Simulation summary

TaSeS (P3m1) was studied in r²SCAN+rVV10, where its interband ε2 (3 eV) equals 3.4 and its interband ε2 (5 eV) equals 7.2.
cubic Laves phase PuRu<sub>2</sub> was studied in DFT (r2SCAN), where its interband ε2 (3 eV) equals 20 and its interband ε2 (5 eV) equals 9.9.
Within r²SCAN+rVV10, Ca2Bi (P4/nmm) is found to have an interband ε2 (0.5 eV) of 0.27, an interband ε2 (0.75 eV) of 1.1, an interband ε2 (1 eV) of 3.8, an interband ε2 (1.25 eV) of 7.0, an interband ε2 (1.5 eV) of 5.7 and an interband ε2 (2 eV) of 6.3.
Within DFT (r2SCAN), Ag<sub>2</sub>AuSn (I-4m2) is found to have an interband ε2 (3 eV) of 10 and an interband ε2 (5 eV) of 4.2.
Pd<sub>2</sub>Pt<sub>8</sub>Cu (C2/m) was studied in DFT (r2SCAN), where its interband ε2 (3 eV) equals 11 and its interband ε2 (5 eV) equals 4.7.
Ba<sub>2</sub>AuZn<sub>4</sub>Al<sub>3</sub> (P-4m2) was studied in DFT (r2SCAN), where its interband ε2 (3 eV) equals 10 and its interband ε2 (5 eV) equals 5.3.
Within DFT (r2SCAN), BaNi6As2 (P4/mmm) is found to have an interband ε2 (3 eV) of 7.9 and an interband ε2 (5 eV) of 6.1.
ZrNiSi2 (Immm) was studied in DFT (r2SCAN), where its interband ε2 (0.5 eV) equals 58, its interband ε2 (0.75 eV) equals 44, its interband ε2 (1 eV) equals 35, its interband ε2 (1.25 eV) equals 31, its interband ε2 (1.5 eV) equals 26 and its interband ε2 (2 eV) equals 20.
Within r²SCAN+rVV10, CeSb (Fm-3m) is found to have an interband ε2 (0.5 eV) of 3.2, an interband ε2 (0.75 eV) of 4.1, an interband ε2 (1 eV) of 9.8, an interband ε2 (1.25 eV) of 11, an interband ε2 (1.5 eV) of 13 and an interband ε2 (2 eV) of 11.
Within DFT (r2SCAN), Hf<sub>2</sub>Al<sub>6</sub>Ge (C2/m) is found to have an interband ε2 (0.5 eV) of 73, an interband ε2 (0.75 eV) of 57, an interband ε2 (1 eV) of 55, an interband ε2 (1.25 eV) of 51, an interband ε2 (1.5 eV) of 39 and an interband ε2 (2 eV) of 31.
Within r²SCAN+rVV10, Ba<sub>2</sub>NiSb<sub>2</sub> (C2/m) is found to have an interband ε2 (3 eV) of 7.5 and an interband ε2 (5 eV) of 6.9.
LaRh<sub>2</sub>Zn<sub>3</sub> (P6/mmm) was studied in DFT (r2SCAN), where its interband ε2 (3 eV) equals 8.9 and its interband ε2 (5 eV) equals 5.6.